Calculated properties

With DFT-PBE, we obtain for the point defect As_{Te} in a sheet of Sb2Se2Te (dopant: As, 25%) an out-of-plane distance between the outermost atoms of 7.239 Å, an average of the 6 shortest interatomic distances from the doping site of 3.044 Å and a ΔA_atom/A_atom of -1.364 %.

With DFT-PBEsol, we obtain for the point defect P_{Te} (site 2 of 4) in a sheet of WMoTe4 (dopant: P, 12.5%) an out-of-plane distance between the outermost atoms of 4.184 Å, an average of the 3 shortest interatomic distances from the doping site of 2.435 Å and a ΔA_atom/A_atom of -3.483 %.

With DFT-PBEsol, we obtain for In substituting for Mo in a sheet of WMoS4 (under +1% of biaxial strain in its plane, 25% In) an out-of-plane distance between the outermost atoms of 3.191 Å, an average of the 6 shortest interatomic distances from the doping site of 2.571 Å and a ΔA_atom/A_atom of 0.000 %.

Calculations on a neutral Bi-on-Sb antisite in a sheet of BiSbSeTe2 (20-atom cell) with DFT-PBE yield an out-of-plane distance between the outermost atoms of 7.292 Å, an average nearest-neighbor outward relaxation at the defect site of 0.048 Å and a largest displacement magnitude among host-lattice atoms of 0.079 Å.

With DFT-PBE, we obtain for the point defect V_{P}^× in a sheet of MoPBr (calculated in a cell of 36 atoms) an out-of-plane distance between the outermost atoms of 3.518 Å, an average nearest-neighbor outward relaxation at the defect site of 0.079 Å and a largest displacement magnitude among host-lattice atoms of 0.394 Å.

With DFT-r2SCAN, we obtain for S substituting for Cl in a sheet of YCl (25% S) an out-of-plane distance between the outermost atoms of 6.136 Å, an average of the 3 shortest interatomic distances from the doping site of 2.603 Å and a ΔA_atom/A_atom of 7.032 %.

Calculations on a (10-10) film of Zn (about 12 Å thick, with Ga for the outermost Zn) with DFT-PBE (remark: doubtful) yield an out-of-plane distance between the outermost atoms of 9.945 Å.

Calculations on Pb substituting for In (next to 1 In, 1 S and 2 Se) in a sheet of In3GaSe3S (8.33% Pb) with DFT-r2SCAN yield an out-of-plane distance between the outermost atoms of 5.463 Å, an average of the 4 shortest interatomic distances from the doping site of 2.850 Å and a ΔA_atom/A_atom of 1.417 %.

With DFT-PBEsol, we obtain for the point defect V_{Se}^× (site 2 of 3) in a sheet of Al5Ga3Te4Se4 (calculated in a cell of 32 atoms) an out-of-plane distance between the outermost atoms of 5.443 Å, an average nearest-neighbor outward relaxation at the defect site of 0.164 Å and a largest displacement magnitude among host-lattice atoms of 1.107 Å.

With DFT-PBEsol, we obtain for the point defect Br_{S} in a sheet of HfTiS2Se2 (-1.6% in-plane biaxial strain, 12.5% Br doping) an out-of-plane distance between the outermost atoms of 3.292 Å, an average of the 3 shortest interatomic distances from the doping site of 2.728 Å and a ΔA_atom/A_atom of 0.000 %.

Calculations on the point defect Sb_{Te} (site 4 of 4) in a sheet of Ga3Te2Se (dopant: Sb, 8.33%) with DFT-PBEsol yield an out-of-plane distance between the outermost atoms of 5.532 Å, an average of the 3 shortest interatomic distances from the doping site of 2.643 Å and a ΔA_atom/A_atom of -1.096 %.

Calculations on the point defect V_{Ge}^× (site 3 of 3) in a sheet of GeP (calculated in a cell of 36 atoms) with DFT-PBE yield an out-of-plane distance between the outermost atoms of 4.948 Å, an average nearest-neighbor outward relaxation at the defect site of -0.673 Å and a largest displacement magnitude among host-lattice atoms of 2.258 Å.

Calculations on the point defect S_{Te}^× in a sheet of WSTe (calculated in a cell of 36 atoms) with DFT-r2SCAN yield an out-of-plane distance between the outermost atoms of 3.501 Å, an average nearest-neighbor outward relaxation at the defect site of -0.021 Å and a largest displacement magnitude among host-lattice atoms of 0.121 Å.

Calculations on the point defect Sn_{Se}^× (next to 1 Ge and 2 Sn) in a sheet of Sn2GeSe6 (calculated in a cell of 27 atoms) with DFT-PBEsol yield an out-of-plane distance between the outermost atoms of 3.788 Å, an average nearest-neighbor outward relaxation at the defect site of 0.256 Å and a largest displacement magnitude among host-lattice atoms of 0.582 Å.

With DFT-PBEsol, we obtain for the point defect v_{V}^× in a sheet of VOCl (calculated in a cell of 24 atoms) an out-of-plane distance between the outermost atoms of 4.995 Å, an average nearest-neighbor outward relaxation at the defect site of 0.169 Å and a largest displacement magnitude among host-lattice atoms of 0.220 Å.

With DFT-PBEsol, we obtain for the point defect Sb_{Se} in a sheet of PtSe2 (dopant: Sb, 12.5%) an out-of-plane distance between the outermost atoms of 3.076 Å, an average of the 3 shortest interatomic distances from the doping site of 2.656 Å and a ΔA_atom/A_atom of -0.624 %.

With PBE+D3(BJ), we obtain for a 2D sheet of AgCuI2 [P21/m, No. 11] (1 ML) (remark: doubtful) an out-of-plane distance between the outermost atoms of 3.743 Å and a unit-cell parameter a of 4.125 Å.

Calculations on a neutral Ge-on-Te antisite in a sheet of GaGeTe (24-atom cell) with DFT-PBE yield an out-of-plane distance between the outermost atoms of 8.309 Å, an average nearest-neighbor outward relaxation at the defect site of -0.032 Å and a largest displacement magnitude among host-lattice atoms of 0.043 Å.

With rev-vdW-DF2, we obtain for the point defect V_{Se}^× (site 4 of 4) in a sheet of GeSb2Se4 (calculated in a cell of 28 atoms) an out-of-plane distance between the outermost atoms of 10.44 Å, an average nearest-neighbor outward relaxation at the defect site of -0.073 Å and a largest displacement magnitude among host-lattice atoms of 0.113 Å.

With DFT-PBEsol, we obtain for a neutral W-on-P antisite in a sheet of WPCl (36-atom cell) an out-of-plane distance between the outermost atoms of 3.535 Å, an average nearest-neighbor outward relaxation at the defect site of -0.008 Å and a largest displacement magnitude among host-lattice atoms of 0.134 Å.

Calculations on the point defect V_{S}^× (3-fold site) in a sheet of NiGa2S4 (calculated in a cell of 28 atoms) with DFT-PBEsol (remark: doubtful) yield an out-of-plane distance between the outermost atoms of 8.722 Å, an average nearest-neighbor outward relaxation at the defect site of -0.286 Å and a largest displacement magnitude among host-lattice atoms of 0.296 Å.

With DFT-PBEsol, we obtain for the point defect V_{S}^× in a sheet of InS (calculated in a cell of 36 atoms) an out-of-plane distance between the outermost atoms of 5.357 Å, an average nearest-neighbor outward relaxation at the defect site of -0.250 Å and a largest displacement magnitude among host-lattice atoms of 0.289 Å.

Calculations on the point defect V_{S}^× in a sheet of MoS2 (-2.4% in-plane biaxial strain, 36-atom supercell) with DFT-PBE yield an out-of-plane distance between the outermost atoms of 3.292 Å, an average nearest-neighbor outward relaxation at the defect site of -0.003 Å and a largest displacement magnitude among host-lattice atoms of 0.090 Å.

Calculations on the point defect V_{Te}^× (next to 1 Ti and 2 Zr) in a sheet of TiZrPTe2 (calculated in a cell of 20 atoms) with DFT-PBE yield an out-of-plane distance between the outermost atoms of 6.615 Å, an average nearest-neighbor outward relaxation at the defect site of 0.078 Å and a largest displacement magnitude among host-lattice atoms of 0.147 Å.